First-principles data

When nickelous oxide (No. 225) (start: HSE06) is calculated with spin-polarised G₀W₀@HSE06, the HSE06+G0W0 offset of the lowest empty d level above the conduction band minimum is 0.55 eV.
When vanadium(II) oxide (No. 59) (start: HSE06) is calculated with spin-polarised G₀W₀@HSE06, the HSE06+G0W0 offset of the lowest empty d level above the conduction band minimum is 0.35 eV.
When CdFeF4 (C2/c) (start: HSE06) is calculated with spin-polarised G₀W₀@HSE06, the HSE06+G0W0 offset of the lowest empty d level above the conduction band minimum is 2.60 eV.
We ran spin-polarised G₀W₀@HSE06 on chromic arsenate (No. 109) (start: HSE06) and found that its HSE06+G0W0 offset of the lowest empty d level above the conduction band minimum is 2.44 eV.
We ran spin-polarised G₀W₀@HSE06 on Ni5O6 (C2/m) and found that its HSE06+G0W0 offset of the lowest empty d level above the conduction band minimum is 0.00 eV.
We ran spin-polarised G₀W₀@HSE06 on hausmannite (manganomanganic oxide) (start: HSE06) and found that its HSE06+G0W0 offset of the lowest empty d level above the conduction band minimum is 0.00 eV.
When MnV2O4 (I41/amd) (start: HSE06) is calculated with spin-polarised G₀W₀@HSE06, the HSE06+G0W0 offset of the lowest empty d level above the conduction band minimum is 0.00 eV.
When Mn2OF3 (Imma) is calculated with spin-polarised G₀W₀@HSE06, the HSE06+G0W0 offset of the lowest empty d level above the conduction band minimum is 0.00 eV.
When CoAgF3 (No. 148) (start: HSE06) is calculated with spin-polarised G₀W₀@HSE06, the HSE06+G0W0 offset of the lowest empty d level above the conduction band minimum is 2.70 eV.
We ran spin-polarised G₀W₀@HSE06 on MnCuF4 (No. 12) (start: HSE06) and found that its HSE06+G0W0 offset of the lowest empty d level above the conduction band minimum is 0.00 eV.
When AgMnF6 (P-1) is calculated with spin-polarised G₀W₀@HSE06, the HSE06+G0W0 offset of the lowest empty d level above the conduction band minimum is 0.00 eV.
We ran spin-polarised G₀W₀@HSE06 on hexagonal caesium nickel fluoride and found that its HSE06+G0W0 offset of the lowest empty d level above the conduction band minimum is 0.66 eV.